HSE06 run on tetragonal VIr, Ga atom occupying an Ir lattice site, 12.5% Ga doping finished: DOS within ~0.4 eV of EF = 0.632 states/eV per atom
LDA run on Ni6BSn2 (Fm-3m, No. 225), neutral Ni monovacancy, 36-atom supercell finished: DOS within ~0.4 eV of EF = 0.589 states/eV per atom
HSE06 run on ScHf5N6 (C2/m), neutral Sc-on-Hf antisite (site 1 of 3), 36-atom cell, from the pure elements (remark: doubtful: it includes the strain energy of another functional's geometry) finished: energy of formation = -1.02 eV
MACE-MPA-0+D3(BJ) (machine-learned potential) run on Cs6BiSbTe6 (R3m) finished: polycrystalline shear modulus in the Voigt-Reuss-Hill approximation = 6.44 GPa, VRH Young's modulus = 16.10 GPa, stiffness matrix element C11 = 16.83 GPa, stiffness matrix element C12 = 4.77 GPa, stiffness matrix element C13 = 6.67 GPa, stiffness matrix element C33 = 30.79 GPa
HSE06+D3 run on Hf3Zr2S8Te2 (Cm, No. 8), sheet, 2-layer stack finished: ionization energy = 5.51 eV
HSE06 run on PbCdSn2Te4 (010) surface (C2/m, No. 12), 6.6-Å-thick slab (remark: doubtful: it includes the strain energy of another functional's geometry) finished: surface formation energy = 0.33 J/m²
PBEsol run on Fe5NiIr5Ga (P1) (remark: not the ground state) finished: formation energy from the elements = -0.06 eV per atom
HSE06 run on Y3Ag8 (C2/m) finished: DOS within ~0.4 eV of EF = 0.392 states/eV per atom